First-principles data

HISS gives P replacing one Si atom near the interface of the HfO2/Si(001) stack after H addition (8.5 Å into the Si from interface 1, the upper (001) face of Si against HfO2) (remark: one site in one model; shallow levels aren't counted; the passivant doesn't stay bonded at the defect) a stable defect charge at EF − EV = 0, with EV that of Si of 2 e and a stable charge state at the Si CBM of 0.00 e. HISS gives an O vacancy near the interface of ZrO2/SiO2 on Si(001) (3.7 Å into the amorphous ZrO2 from interface 3, the second interface of SiO2 with ZrO2, at a site bonded to 3 Zr) (remark: one site in one model; shallow levels aren't counted; a lower structure may be missing) a stable defect charge at EF − EV = 0, with EV that of Si of 2 e and a stable charge state at the Si CBM of 0.00 e.